First-principles data

TaSn3S4Se4 in P2/m, I substituting for Se (next to 3 Sn), 1 in 8 / r2SCAN+D3(BJ) / lattice constant a: 6.593 Å / lattice constant b: 3.708 Å / lattice constant c: 12.27 Å / mean distance from the doped site to its 3 nearest neighbours: 3.018 Å / change in volume per atom: 3.116 %